DFT results

PtRhMo2 (space group Pmm2, no. 25), ε_biax = -0.8% in the (100) plane
functional: r2SCAN
remark: doubtful
avg. Fermi velocity vF: 4.403 10⁵ m/s